Simulation summary

With r2SCAN meta-GGA, we obtain for Cs2BaOs3O12 in R-3m a mean Bader basin volume (Cs) of 32.5 Å³, a mean Bader basin volume (Ba) of 23.6 Å³, a mean Bader basin volume (Os) of 9.6 Å³ and a mean Bader basin volume (O) of 13.8 Å³.
With r2SCAN+rVV10, we obtain for BiSb$_{7}$Te$_{12}$ in C2/m an electron mass within layers of 0.13 m_e, an electron density of states mass of 0.37 m_e, an effective density of conduction states at 300 K of 5.7e+18 per cm³, a distance to the next conduction band of 0.09 eV, a hole mass of 0.13 m_e and a hole mass within layers of 0.10 m_e.